DFT results

reaction ZrHF2(g) + e⁻ → ZrHF⁺(g) + F⁻(g) + e⁻ by r2SCAN-D4//ωB97X-D3(BJ) (remark: not checked against measurements) → thermochemical threshold energy at 0 K 10.74 eV
Si(001)-(2×1) with all other surface sites capped by Br, reaction SiH3CH3(g) → SiH2CH3* + H* (dissociative adsorption) at the two atoms of one dimer (bare Si and bare Si), periodic surface cell, 2.36 nm² by r2SCAN+rVV10 → zero-point correction to the activation barrier (from the adsorbed state) -0.04 eV, zero-point correction to the transition-state energy (relative to the separated reactants) 0.01 eV, zero-point correction to the adsorption energy before reaction 0.04 eV, zero-point correction to the reaction energy (from the separated reactants to the product) 0.06 eV